* wurtzite-derived Zn₃WN₄, tungsten vacancy: r²SCAN with HSE06 band edges (remark: further charges may be stable) (−/2−) level relative to the valence band maximum 3.13 eV, (−/2−) level's depth below the conduction band minimum 0.71 eV, (2−/3−) level relative to the valence band maximum 3.79 eV, (2−/3−) level's depth below the conduction band minimum 0.06 eV, (3−/4−) level relative to the valence band maximum 3.82 eV, (3−/4−) level's depth below the conduction band minimum 0.02 eV
* CaF2 (Fm-3m), Y on Ca's site next to Y on Ca's site: HSE06 (remark: the host may rearrange around Y_Ca–Y_Ca(-1)) net spin moment at charge -1 1 μB